Relaxed structures from a DFT study of Cl on S's site next to a vacancy of S in ZnS (F-43m)

They can include metastable forms and reference structures, such as a clean host or a free molecule. Learned potentials proposed many of the starting structures, and made any amorphous part.

A periodic cell (ClS126Zn128, charge +1), relaxed in DD-r2SCAN (18.4% exact exchange):
255
Lattice="-10.7866 10.7866 10.7866 10.7866 -10.7866 10.7866 10.7866 10.7866 -10.7866" pbc="T T T"
S 9.437 9.444 -9.438
Zn 10.784 8.093 -8.087
Zn 8.095 10.79 -8.084
S 9.435 6.744 -6.742
S 14.824 6.741 -6.74
S 6.743 9.443 -6.742
Zn 8.092 8.093 -5.391
Zn 5.394 10.786 -5.394
S 6.725 12.166 -4.061
S 14.832 4.049 -4.044
S 6.738 6.746 -4.05
S 12.128 6.75 -4.048
S 9.434 9.452 -4.042
Zn 5.379 13.559 -2.756
Zn 5.392 2.696 -2.696
Zn 2.705 5.392 -2.702
Zn 8.08 5.391 -2.707
Zn 13.47 5.398 -2.715
Zn 5.394 8.095 -2.699
Zn 10.787 8.103 -2.696
Zn 2.702 10.799 -2.697
Zn 8.079 10.81 -2.707
Zn 2.705 16.18 -2.703
S 1.354 4.039 -1.354
S 4.046 6.744 -1.353
S 9.423 6.754 -1.36
S 6.738 9.454 -1.357
S 4.052 12.179 -1.386
S 1.353 20.217 -1.353
S 9.444 1.354 -1.342
S 6.74 4.046 -1.349
S 12.135 4.052 -1.347
S 1.349 9.445 -1.349
Zn 16.109 5.32 -0.128
Zn 5.391 0 0.008
Zn 16.185 -0.006 0.004
Zn 2.703 2.69 -0.003
Zn 8.081 2.694 -0.002
Zn 13.471 2.67 -0.029
Zn 18.885 2.676 0.001
Zn 0.032 5.392 0
Zn 5.391 5.394 -0.003
Zn 10.743 5.389 -0.032
Zn 2.708 8.098 -0.006
Zn 8.079 8.102 -0.002
Zn 0.005 10.792 0.005
Zn 5.388 10.816 -0.023
Zn 2.699 13.49 -0.005
Zn 0 16.179 0
Zn 2.696 18.872 0.007
Zn 0.005 21.565 -0.003
S 1.348 1.346 1.346
S -1.338 4.042 1.338
S 4.046 4.043 1.346
S 14.852 4.051 1.344
S 1.361 6.743 1.347
S 6.737 6.746 1.344
S 12.1 6.758 1.336
S 4.051 9.454 1.335
S 1.35 12.137 1.347
S 6.741 12.14 1.344
S 4.042 -1.35 1.353
S 9.442 -1.346 1.353
S 14.835 -1.346 1.35
S 6.74 1.35 1.353
S 12.138 1.355 1.353
S 17.525 1.361 1.357
S 9.431 4.047 1.35
S -1.354 9.43 1.366
S 9.441 9.437 1.351
S 4.043 14.833 1.351
S 1.342 17.528 1.352
Zn 13.243 5.184 2.473
Zn 10.791 -2.698 2.697
Zn 2.695 -0.001 2.7
Zn 8.084 -0.005 2.696
Zn 13.486 -0.005 2.699
Zn 0.014 2.686 2.705
Zn 5.39 2.696 2.7
Zn 10.752 2.672 2.693
Zn 16.201 2.694 2.727
Zn 2.707 5.389 2.701
Zn 8.072 5.393 2.697
Zn 0.024 8.085 2.7
Zn 5.388 8.096 2.692
Zn 10.765 8.105 2.73
Zn 2.703 10.79 2.694
Zn 8.087 10.789 2.694
Zn -0.016 13.469 2.699
Zn 5.394 13.485 2.695
Zn -2.696 16.179 2.694
Zn 2.687 16.175 2.698
Zn -2.593 5.299 2.79
S 9.443 -4.046 4.045
S 6.739 -1.35 4.048
S 1.332 -1.333 4.049
S 12.136 -1.344 4.048
S 4.041 1.35 4.048
S 14.833 1.357 4.043
S 1.35 4.048 4.049
S 4.05 6.74 4.049
S 9.423 6.739 4.048
S 1.355 9.44 4.046
S 6.739 9.439 4.042
S -1.372 12.103 4.037
S 4.046 12.138 4.046
S 9.463 12.107 4.045
S -4.043 14.83 4.044
S 1.337 14.823 4.044
S 9.428 1.343 4.057
S -1.383 1.391 4.053
S 6.736 4.043 4.052
S 12.119 4.037 4.059
S -1.349 6.763 4.053
S 12.196 9.37 4.064
Zn 2.688 -2.688 5.385
Zn 8.098 -2.693 5.385
Zn 13.491 -2.696 5.388
Zn -0.019 0.025 5.394
Zn 5.39 0.001 5.391
Zn 10.792 0.003 5.4
Zn 2.698 2.696 5.404
Zn 8.081 2.699 5.404
Zn 13.514 2.709 5.41
Zn -2.751 2.763 5.387
Zn 0.011 5.401 5.402
Zn 5.387 5.385 5.409
Zn 10.769 5.417 5.405
Zn -2.707 8.116 5.424
Zn 2.703 8.089 5.397
Zn 8.074 8.09 5.4
Zn -5.367 10.793 5.407
Zn 0.001 10.788 5.392
Zn 5.392 10.785 5.39
Zn -2.693 13.48 5.388
Zn 2.694 13.484 5.389
Zn -0.005 16.18 5.389
Zn 5.393 16.176 5.38
S 14.851 4.166 6.637
S 6.744 -4.046 6.733
S 12.141 -4.047 6.736
S 4.039 -1.346 6.741
S 14.83 -1.342 6.741
S 12.144 1.366 6.737
S 9.442 4.048 6.744
S -1.36 4.061 6.734
S 1.356 6.742 6.749
S 12.196 6.746 6.683
S -4.074 6.764 6.729
S -6.726 9.43 6.739
S 4.048 9.439 6.744
S 9.447 9.426 6.734
S -4.034 12.138 6.75
S 1.349 12.137 6.742
S 6.753 12.127 6.735
S -6.739 14.828 6.737
S -1.349 14.831 6.74
S 9.436 -1.346 6.75
S 1.347 1.349 6.751
S 6.735 1.343 6.752
S 4.049 4.026 6.765
S 6.738 6.737 6.75
S -1.338 9.443 6.751
Zn 8.099 -5.396 8.057
Zn 5.395 -2.696 8.062
Zn 10.806 -2.692 8.075
Zn 2.696 0 8.103
Zn 8.081 0.003 8.097
Zn -0.008 2.704 8.087
Zn 5.384 2.665 8.129
Zn 10.787 2.698 8.096
Zn -2.719 5.403 8.076
Zn 2.7 5.386 8.1
Zn 8.087 5.39 8.099
Zn -5.384 8.105 8.114
Zn 0.004 8.086 8.099
Zn 5.392 8.089 8.097
Zn 10.821 8.085 8.06
Zn -2.69 10.788 8.099
Zn 2.694 10.781 8.086
Zn 8.1 10.777 8.085
Zn -0.004 13.482 8.085
Zn 5.396 13.47 8.064
S 6.761 -6.753 9.424
S 9.452 -4.064 9.427
S 4.036 -4.026 9.434
S 9.435 1.343 9.444
S -1.35 1.352 9.437
S 1.351 4.034 9.443
S 6.741 4.035 9.447
S -4.054 4.057 9.43
S 12.141 4.052 9.429
S -6.743 6.745 9.441
S -1.356 6.738 9.432
S 4.046 6.74 9.444
S 9.46 6.743 9.418
S 1.352 9.44 9.443
S 6.748 9.44 9.44
S -6.741 12.126 9.433
S 4.055 12.134 9.434
S 1.361 -1.358 9.46
S 6.718 -1.361 9.457
S 4.059 1.289 9.495
S -4.035 9.446 9.453
Zn 8.197 -2.611 10.683
Zn 2.721 -2.671 10.827
Zn -0.001 0.003 10.787
Zn -2.703 2.703 10.78
Zn 2.701 2.682 10.793
Zn 8.08 2.684 10.797
Zn -5.397 5.399 10.792
Zn -0.003 5.389 10.783
Zn 5.395 5.391 10.792
Zn -2.691 8.086 10.794
Zn 2.698 8.087 10.79
Zn 8.105 8.087 10.776
Zn -0.001 10.784 10.787
Zn 5.369 -0.085 10.9
Cl 6.758 -4.089 12.108
S 1.363 1.324 12.145
S -1.344 4.036 12.135
S 4.046 4.04 12.136
S 9.435 4.038 12.132
S -4.042 6.74 12.14
S 1.346 6.74 12.132
S 6.751 6.743 12.128
S 6.728 1.33 12.152
S 4.092 -1.512 12.302
Zn 2.71 -0.031 13.481
Zn 8.032 -0.04 13.5
Zn 0.009 2.685 13.482
Zn 5.385 2.696 13.495
Zn -2.691 5.388 13.482
Zn 2.697 5.392 13.479
Zn -5.396 8.086 13.485
Zn 5.402 8.087 13.48
Zn 4.852 -2.854 14.237
S 6.643 -6.617 14.838
S 6.681 -1.423 14.836
S 4.049 1.332 14.836
S -4.036 4.037 14.833
S 1.354 4.039 14.827
S 4.048 6.742 14.825
Zn 5.217 -5.052 16.016
Zn 2.86 -2.795 16.119
Zn 0.034 -0.036 16.178
Zn -2.679 2.68 16.167
Zn 2.703 2.69 16.175
Zn 0.009 5.39 16.171
Zn 5.394 5.393 16.175
S 1.355 1.338 17.522
S -1.339 4.037 17.519
Zn 2.696 -0.01 18.872
Zn 0.008 2.689 18.869
S -1.343 1.345 20.221

A periodic cell (ClS126Zn128, charge +3), relaxed in r2SCAN:
255
Lattice="-10.7804 10.7804 10.7804 10.7804 -10.7804 10.7804 10.7804 10.7804 -10.7804" pbc="T T T"
Zn 8.097 10.748 -8.077
S 9.429 6.739 -6.741
S 6.736 9.427 -6.737
Zn 5.39 5.396 -5.39
Zn 8.083 8.078 -5.39
Zn 5.391 10.754 -5.383
Zn 10.787 10.771 -5.388
Zn 8.112 13.41 -5.342
S 12.113 6.752 -4.058
S 9.439 4.049 -4.038
S 14.826 4.043 -4.042
S 6.736 6.738 -4.044
S 4.037 9.427 -4.039
S 9.424 9.439 -4.049
S 6.722 12.119 -4.033
Zn 13.425 5.381 -2.754
Zn 5.391 2.715 -2.68
Zn 2.708 5.388 -2.698
Zn 8.076 5.391 -2.701
Zn 5.393 8.082 -2.696
Zn 10.761 8.09 -2.708
Zn 2.698 10.775 -2.695
Zn 8.083 10.77 -2.686
Zn 5.388 13.454 -2.663
Zn 2.694 16.172 -2.652
S 1.353 4.038 -1.353
S 4.045 6.735 -1.35
S 9.423 6.746 -1.356
S 12.117 9.44 -1.358
S 9.425 12.132 -1.354
S 1.351 20.207 -1.352
S 4.053 1.352 -1.343
S 9.439 1.352 -1.34
S 6.743 4.049 -1.341
S 12.132 4.047 -1.344
S 1.342 9.428 -1.344
S 6.732 9.432 -1.347
S 4.032 12.121 -1.339
S 1.343 14.818 -1.342
S 6.732 14.821 -1.345
S 4.039 17.516 -1.331
Zn 15.834 5.05 -0.372
Zn 5.392 0.003 0.013
Zn 13.427 2.63 -0.027
Zn 18.863 2.634 0.003
Zn 2.708 2.698 0.002
Zn 8.078 2.692 0.002
Zn 0.062 5.398 0.002
Zn 5.392 5.393 0.002
Zn 10.731 5.374 -0.031
Zn 2.721 8.093 -0.01
Zn 8.072 8.086 -0.001
Zn 13.405 8.063 -0.034
Zn 0.046 10.824 -0.004
Zn 5.392 10.778 0.005
Zn 10.761 10.786 -0.008
Zn 2.702 13.483 0.007
Zn 8.084 13.472 0.007
Zn -0.002 16.171 0.009
Zn 2.688 18.869 0.019
Zn 0.001 21.548 -0.001
S 1.363 1.332 1.332
S 17.522 1.318 1.344
S 4.047 4.042 1.348
S 1.373 6.736 1.347
S 6.736 6.74 1.347
S 12.087 6.751 1.338
S 9.425 9.438 1.343
S 6.734 12.129 1.346
S 1.345 17.515 1.35
S -1.344 20.207 1.343
S 9.432 -1.348 1.353
S 6.739 1.349 1.351
S 12.119 1.338 1.363
S 9.43 4.041 1.353
S 14.828 4.016 1.362
S -1.33 9.448 1.377
S 4.044 9.434 1.351
S 1.358 12.139 1.363
S -1.348 14.822 1.352
S 4.043 14.824 1.352
Zn 13.27 5.231 2.527
Zn 2.705 -0.009 2.698
Zn 8.081 -0.003 2.693
Zn 13.468 -0.027 2.694
Zn 0.052 2.648 2.697
Zn 16.176 2.605 2.69
Zn 5.391 2.693 2.696
Zn 10.748 2.673 2.697
Zn 2.721 5.382 2.706
Zn 8.066 5.386 2.69
Zn 0.069 8.084 2.685
Zn 5.391 8.084 2.695
Zn 10.722 8.092 2.707
Zn -2.683 10.848 2.682
Zn 2.71 10.783 2.699
Zn 8.072 10.784 2.693
Zn 0.005 13.49 2.7
Zn 5.39 13.473 2.694
Zn 2.693 16.171 2.695
Zn 0 18.86 2.697
Zn -2.324 5.05 3.032
S 4.039 -4.041 4.04
S 12.124 -1.354 4.048
S 1.345 -1.345 4.037
S 6.735 -1.347 4.041
S -1.345 1.346 4.034
S 4.039 1.35 4.039
S 14.82 1.332 4.046
S 1.346 4.043 4.04
S 6.733 4.044 4.042
S 17.503 4.016 4.038
S 4.046 6.74 4.046
S 9.416 6.735 4.046
S 1.354 9.438 4.048
S 6.738 9.431 4.039
S 4.046 12.13 4.047
S -4.04 14.826 4.046
S 1.35 14.826 4.048
S 9.425 1.34 4.053
S 12.117 4.031 4.065
S -1.316 6.765 4.063
S -3.994 9.458 4.097
S -1.342 12.133 4.052
Zn 2.692 -2.692 5.374
Zn 8.095 -2.687 5.365
Zn 13.485 -2.699 5.381
Zn 5.386 0.003 5.375
Zn 10.781 -0.005 5.387
Zn 2.702 2.691 5.393
Zn 8.078 2.703 5.383
Zn 13.473 2.657 5.393
Zn 0.059 5.381 5.44
Zn 5.391 5.39 5.392
Zn 10.737 5.391 5.391
Zn 2.711 8.088 5.393
Zn 8.067 8.088 5.398
Zn 0.012 10.787 5.396
Zn 5.388 10.771 5.381
Zn 10.749 10.809 5.398
Zn -5.388 10.862 5.443
Zn -2.687 13.497 5.393
Zn 2.692 13.471 5.383
Zn -0.01 16.171 5.378
Zn 5.38 16.162 5.364
Zn -2.662 8.063 5.461
Zn -5.222 5.231 5.596
Zn 13.259 8.282 5.606
S 12.141 -4.057 6.725
S 6.738 -4.044 6.712
S 9.429 -1.352 6.743
S 4.037 -1.343 6.732
S 12.123 1.342 6.743
S 1.343 1.35 6.734
S 6.723 1.358 6.727
S -1.351 4.047 6.734
S 4.038 4.046 6.736
S 9.427 4.037 6.743
S 14.801 4.031 6.749
S 6.735 6.735 6.74
S -1.337 9.44 6.749
S 4.048 9.435 6.74
S 9.438 9.426 6.734
S 1.351 12.131 6.742
S 6.753 12.112 6.722
S -6.733 14.82 6.736
S 12.108 6.712 6.757
S -4.033 6.751 6.779
S 1.363 6.752 6.753
S -6.717 9.447 6.75
S -4.023 12.15 6.76
Zn 8.083 -5.383 8.023
Zn 5.401 -2.696 8.016
Zn 10.826 -2.694 8.04
Zn 8.09 0.044 8.039
Zn 5.389 13.428 8.033
Zn 2.69 0.006 8.073
Zn 0.005 2.691 8.092
Zn 5.385 2.709 8.081
Zn 10.78 2.697 8.086
Zn -2.664 5.374 8.135
Zn 2.707 5.391 8.096
Zn 8.076 5.391 8.087
Zn -5.402 8.092 8.144
Zn 0.013 8.09 8.105
Zn 5.389 8.08 8.085
Zn 10.749 8.086 8.116
Zn -8.093 10.809 8.117
Zn -2.687 10.786 8.105
Zn 2.693 10.771 8.079
Zn 8.086 10.767 8.084
Zn -0.006 13.471 8.08
S 6.771 -6.762 9.408
S 9.453 -4.073 9.413
S 4.022 -4.016 9.401
S 6.709 -1.332 9.415
S 9.429 1.342 9.437
S 4.033 1.352 9.427
S 1.342 4.049 9.427
S 6.733 4.041 9.433
S -1.339 6.746 9.443
S 4.046 6.739 9.437
S 9.424 6.728 9.441
S -4.038 9.438 9.441
S 1.354 9.439 9.441
S 6.742 9.426 9.429
S 4.051 12.126 9.43
Zn 8.433 -2.353 10.432
Zn 5.403 0.068 10.769
Zn 2.692 2.716 10.773
Zn 8.094 2.718 10.772
Zn -5.385 5.386 10.799
Zn 0.006 5.391 10.79
Zn 5.391 5.395 10.782
Zn -2.694 8.086 10.794
Zn 2.695 8.078 10.782
Zn 8.08 8.079 10.786
Zn 5.382 10.748 10.769
Zn -0.009 10.77 10.782
S 9.458 -6.762 12.095
S 3.988 -1.323 12.079
S 1.325 1.369 12.108
S 6.734 1.365 12.132
S -1.355 4.049 12.123
S 4.039 4.046 12.125
S -4.042 6.74 12.13
S 1.349 6.738 12.13
S 6.736 6.735 12.129
S -6.734 9.431 12.128
S 4.042 9.427 12.13
Zn 2.642 0.081 13.473
Zn -0.015 2.715 13.474
Zn 5.385 2.73 13.481
Zn -2.697 5.393 13.474
Zn 2.694 5.396 13.475
Zn 8.084 5.395 13.475
Zn -5.39 8.084 13.475
Zn 0.001 8.082 13.473
Zn 5.391 8.077 13.475
Zn 5.09 -2.201 13.776
Cl 4.067 -4.037 14.799
S 1.335 -1.333 14.802
S 4.045 1.349 14.82
S -1.352 1.352 14.813
S -4.043 4.042 14.819
S 1.35 4.039 14.818
S -1.345 6.735 14.82
S 4.045 6.734 14.821
Zn -2.697 2.698 16.158
Zn 2.688 2.71 16.178
Zn 0.003 5.388 16.157
S 1.35 1.344 17.516
S -1.342 4.038 17.513
Zn 0.003 2.694 18.863
S -1.342 1.341 20.208
